First-principles data

According to r2SCAN+rVV10, the etch step XeF2(g) → 2 F (each on 1 Ge) + Xe (near the surface, with no covalent bond to it) (XeF2 breaking its Xe-F bond) on buckled-dimer p(2×2) phase of the pristine Ge(100) surface (1.28 nm² cell) has an outward dipole moment of the cell with the products adsorbed, relative to the unreacted surface of -0.29 e Å.

According to r2SCAN+rVV10, the etch step (*O)3SiF + HCl(g) + H2O(g) → (*O)2SiClF + *OH + H2O(g) (HCl breaking the Si-O back bond, with H2O as the proton's relay) on α-cristobalite SiO<sub>2</sub>(101) at a single-silanol coverage of 4.9 groups/nm² (1.63 nm² cell) has a change in supercell dipole along the outward surface normal, from the pre-reaction surface to the post-reaction surface free of gaseous products of 0.20 e Å.

According to r2SCAN+rVV10, the reaction AsH3(g) + Cl* → AsH2* + HCl(g) (exchange with a surface group; the two bonds swap partners) at a surface Si atom on chlorine-passivated silicon (111) surface (1.15 nm² cell) has a transition-state shift in the cell's outward dipole with respect to the surface before the reaction step of 0.24 e Å, a transition-state Hirshfeld charge of the reacting silicon atom of 0.05 e, a transition-state Hirshfeld charge of the reacting chlorine atom of -0.18 e, a transition-state Hirshfeld charge of the reacting arsenic atom of 0.17 e, a transition-state Hirshfeld charge of the reacting hydrogen atom of 0.01 e and a Δμ<sub>⊥</sub> per cell after the step vs. the surface before it (positive outward, any gas product removed) of 0.11 e Å.

At the r2SCAN+rVV10 level, the etch step (*N)2(*NH)Sn(NH2) + HF(g) + H2O(g) → (*N)2(*NH)SnF + H2O(g) + NH3(g) (HF replacing NH2, with H2O as the proton's relay; Sn in place of the reacting Si atom) on (0001) surface of β-Si<sub>3</sub>N<sub>4</sub> terminated by NH<sub>2</sub> (6.0 nm⁻²) and NH (6.0 nm⁻²) (1.50 nm² cell) shows a change in supercell dipole along the outward surface normal, from the pre-reaction surface to the post-reaction surface free of gaseous products of -0.25 e Å.

At the r2SCAN+rVV10 level, the etch step (*N)2(*NCl)GaCl → the surface without it + GaCl(g) (GaCl leaving; once the site has reacted with 1 Cl2) on adsorbate-free GaN(10-10) (0.99 nm² cell) (remark: it's only for a move to another site; the saddle may be that of another motion) shows a difference in outward supercell dipole between the transition state and the starting surface (TS minus surface) of 0.33 e Å.

According to r2SCAN+rVV10, the etch step *Al + *NH2 + HF(g) + HF(g) → *Al-F + HF(g) + NH3(g) (HF turning NH2 into NH3, with a second HF as the proton's relay) on (10-10)-oriented AlN with one Al–NH<sub>2</sub> bond per surface Al and one N–H bond per surface N (0.93 nm² cell) has a change in supercell dipole along the outward surface normal, from the pre-reaction surface to the post-reaction surface free of gaseous products of -0.15 e Å.

At the r2SCAN+rVV10 level, the etch step (*Ge)(*GeH)(*Si)Si(OH) + H2O(g) → (*Ge)(*Si)Si(OH)2 + *GeH2 (H2O breaking the Si-Ge dimer bond) on Si<sub>0.5</sub>Ge<sub>0.5</sub>(100) surface with OH on the Si atom and H on the Ge atom of every dimer, on alternating sides of the dimer row (at the Si that starts bonded to O at 1.66, Si at 2.36, Ge at 2.40 and Ge at 2.46 Å, whose 2.46 Å bond breaks, 1.22 nm² cell) (remark: one random arrangement of the alloy) shows a difference in outward supercell dipole between the transition state and the starting surface (TS minus surface) of 0.22 e Å, a transition-state Hirshfeld charge of the reacting silicon atom of 0.24 e, a transition-state Hirshfeld charge of the reacting germanium atom of -0.05 e, a transition-state Hirshfeld charge of the reacting oxygen atom of -0.13 e, a transition-state Hirshfeld charge of the reacting hydrogen atom of 0.15 e and an outward dipole moment of the cell with the products adsorbed, relative to the unreacted surface of -0.02 e Å.

According to r2SCAN+rVV10, the reaction NH3 → NH2* + H* (dissociative adsorption) on adsorbate-free amorphous InGaZnO<sub>4</sub> (1.16 nm² cell) (remark: one patch of a glass that a learned potential made) has a change in the cell's outward dipole (with the products adsorbed, from the surface before the step) of 0.51 e Å.